crystal	space group	theory	volume [Å³ per atom]
SrSiF₆	R3̄	DFT-r2SCAN	13.7
W4Cr5	I4/mmm	DFT (LDA)	13.0
HfZrIr	Fmmm	DFT-r2SCAN	20.1
La₃HgO₂	Immm	DFT-r2SCAN	23.5